Co6Ni4Pd3Cu11 (P2/m) was studied in r2SCAN meta-GGA (remark: the magnetic order is undecided), where its maximum magnetic moment on an individual atom equals 2.02 Bohr magnetons, its magnetisation μ0M equals 0.58 T, its magnitude of the spin polarization at the Fermi level equals 51 % and its energy of the lowest non-ferromagnetic order relative to the ferromagnetic state equals -1 meV per magnetic atom.